At the HSE06 ΔSCF on r2SCAN+rVV10 geometries level, a C atom (in CH3O2; bonded to 2 H and 2 O) of reacted HCOOH (turned into CH3O2 (with H from the slab, on Si)) on Si0.5Ge0.5(100)-(2×1):H with one H per dimer atom (at a coverage of 0.82/nm²) (remark: one random arrangement of the alloy; other products may be lower) shows a binding energy E_b of the carbon 1s level with respect to the vacuum level of the surface without adsorbates (calibrated to one measured line) of 292.55 eV.